[GAM] trigonal LiGeBiSe3 in P3m1: formation energy = -0.40 eV atom⁻¹
[r2SCAN] Ge2SnSiP4 in I-4: formation energy = 0.17 eV atom⁻¹
[HSE06] BaAgAl3 in I4mm: formation energy = -0.27 eV atom⁻¹
[r2SCAN] Mo4Cu3 in Fmmm: formation energy = 0.24 eV atom⁻¹
[r2SCAN] tetragonal Al4Co2NbTa in P-4m2: formation energy = -0.18 eV atom⁻¹
[r2SCAN] PbZn2SeTe2 in P3m1: formation energy = -0.48 eV atom⁻¹
[r2SCAN+D3(BJ)] NbSn4S8Se2 in C2/m: formation energy = -0.64 eV atom⁻¹
[r2SCAN] La4SiO8 in C2/m: formation energy = -3.35 eV atom⁻¹
[PBEsol] monoclinic Sn4Pb4S2Te5Se in P2/m: formation energy = -0.38 eV atom⁻¹
[r2SCAN] rhombohedral Al7N2P3As2 in R3m: formation energy = -0.65 eV atom⁻¹
[optPBE-vdW] monoclinic Fe2PdCo2 in C2/m (remark: doubtful: it includes the strain energy of another functional's geometry): formation energy = 0.05 eV atom⁻¹
[PET-OMAD-S (machine-learned potential)] trigonal In4B2P3As3 in P3m1: formation energy = 0.13 eV atom⁻¹
[rVV10] AlGa3Sn4S4 in Pm: formation energy = -0.43 eV atom⁻¹
[N12] tetragonal Ir2MgO6 in P42/mnm: formation energy = -1.16 eV atom⁻¹
[LAK] tetragonal InAg4Ba2Si3 in P-4m2: formation energy = -0.07 eV atom⁻¹
[PET-OMat-S (machine-learned potential)] orthorhombic BiLuLa3Sb3 in Amm2: formation energy = -1.12 eV atom⁻¹